Simulation summary

- Fe5Ni2 (space group C2/m), (100) surface, 4.1 Å film: GGA-PBEsol surface energy γ 2.62 J/m²
- wurtzite BeTe(11-20) surface, thickness t = 4.0 Å: GGA-PBEsol (remark: doubtful: it includes the strain energy of another functional's geometry) surface energy γ 0.41 J/m²
- ordered Hf0.5Zr0.5N(0 1 0) surface (space group C2/m), thickness t = 4.8 Å: PET-OMAD-S (machine-learned potential) surface energy γ 2.93 J/m²
- strontianite (SrCO3) (space group Pnma), (0 0 1) facet, thickness t = 12.6 Å: CHGNet 0.3.0 (machine-learned potential) surface energy γ 0.40 J/m²
- HfTi2N3(10-10) surface (space group P-3m1), thickness t = 10.7 Å: GGA-PBE surface energy γ 2.46 J/m²
- Co4HfZrSi4(0 1 0) surface (space group C2/m), thickness t = 7.4 Å: r²SCAN surface energy γ 2.83 J/m²
- Au(1 1 1) surface, thickness t = 12.0 Å: PET-OMat-S (machine-learned potential) surface energy γ 0.63 J/m²; vs measured: Au (fcc, Fm-3m): mean surface energy = 1.4 J/m²
- Al2AsSb (space group R3m), (11-20) surface, 18.7 Å film: revTPSS (remark: doubtful: it includes the strain energy of another functional's geometry) surface energy γ 0.56 J/m²
- WZ GaAs(10-10) surface, thickness t = 3.4 Å: LDA surface energy γ 0.59 J/m²; vs measured: GaAs (zinc-blende, F-43m): surface energy = 0.86 J/m² ((110) face)
- Na3PSe4 (space group P-421c), (100) surface, 7.4 Å film: GGA-PBE surface energy γ 0.20 J/m²
- TiPtSi2(0 1 0) surface (space group P2_1/m), thickness t = 5.6 Å: PET-OMAD-S (machine-learned potential) surface energy γ 1.86 J/m²
- Rh3Si2(0001) surface (space group P-3m1), thickness t = 15.1 Å: GGA-PBE (remark: doubtful: it includes the strain energy of another functional's geometry) surface energy γ 1.65 J/m²
- CsRbGeF6(1 1 0) surface (space group F-43m), thickness t = 12.7 Å: LDA (remark: doubtful: it includes the strain energy of another functional's geometry) surface energy γ 0.18 J/m²
- AgFeAs(0 0 1) surface (space group P4/nmm), thickness t = 18.0 Å: r²SCAN (remark: doubtful: it includes the strain energy of another functional's geometry) surface energy γ 0.83 J/m²
- NiSi2(0001) surface (space group P-3m1), thickness t = 5.3 Å: GGA-PBE (remark: doubtful: it includes the strain energy of another functional's geometry) surface energy γ 1.57 J/m²
- Cu4OSe (space group P-43m), (110) surface, 13.2 Å film: GGA-PBEsol surface energy γ 0.12 J/m²
- Co3Ge2(11-20) surface (space group P-6m2), thickness t = 7.8 Å: MACE-MPA-0 (machine-learned potential) surface energy γ 1.45 J/m²
- Cu (space group Fm-3m), (111) surface, 16.5 Å film: GGA-PBE (remark: doubtful: it includes the strain energy of another functional's geometry) surface energy γ 1.29 J/m²; vs measured: Cu (Fm-3m): mean surface energy = 1.65 J/m² (solid-vapour)
- Ni3In2Bi2(0 0 1) surface (space group C2/m), thickness t = 10.5 Å: r2SCAN+SOC (remark: doubtful: it includes the strain energy of another functional's geometry) surface energy γ 0.53 J/m²
- CaO(0 0 1) surface, thickness t = 14.3 Å: GGA-PBE (remark: doubtful: it includes the strain energy of another functional's geometry) surface energy γ 0.61 J/m²; vs measured: CaO (Fm-3m): mean surface energy = 1.31 J/m² (296 K, total surface energy, heat of solution)
- WGeSi(1 0 0) surface (space group I4mm), thickness t = 8.2 Å: GGA-PBE surface energy γ 2.22 J/m²
- ordered TaAs0.5P0.5(11-20) surface (space group P-6m2), thickness t = 6.6 Å: PET-OMat-S (machine-learned potential) surface energy γ 2.05 J/m²
- Cu3Au-type TiZn3(1 1 1) surface, thickness t = 17.8 Å: WC (remark: doubtful: it includes the strain energy of another functional's geometry) surface energy γ 1.59 J/m²
- B1 KF(0 0 1) surface, thickness t = 21.3 Å: WC (remark: doubtful: it includes the strain energy of another functional's geometry) surface energy γ 0.17 J/m²
- Ga5AlN6 (space group P31m), (10-10) surface, 9.5 Å film: GGA-PBEsol surface energy γ 1.88 J/m²
- ordered Hf0.5Ti0.5Si2(0 0 1) surface (space group P2/c), thickness t = 6.0 Å: PET-OMat-S (machine-learned potential) surface energy γ 1.64 J/m²
- MoRu(1 1 0) surface (space group Pm-3m), thickness t = 6.6 Å: PET-OMat-S (machine-learned potential) surface energy γ 2.01 J/m²
- NbTiO4(1 0 0) surface (space group I-4m2), thickness t = 5.9 Å: GGA-PBE surface energy γ 0.65 J/m²
- ordered NiGe0.5Si0.5(0 1 0) surface (space group Pmc2_1), thickness t = 16.9 Å: r²SCAN (remark: doubtful: it includes the strain energy of another functional's geometry) surface energy γ 2.17 J/m²
- Au6Cu (space group R-3m), (11-20) surface, 7.3 Å film: GGA-PBE surface energy γ 0.97 J/m²
- IrNiGe2(1 0 0) surface (space group Pmn2_1), thickness t = 3.6 Å: GGA-PBE surface energy γ 1.14 J/m²
- NbSiC2(10-10) surface (space group P6_3mc), thickness t = 13.7 Å: LDA surface energy γ 1.74 J/m²